We ran HISS on CdHf5Si4 (#74) (well-separated dopants) and found that its average DOS within approximately ±0.4 eV of the Fermi level is 0.390 states/eV per atom.
We ran HSE06 on epsilon-TaN (#189) and found that its average DOS within approximately ±0.4 eV of the Fermi level is 0.078 states/eV per atom.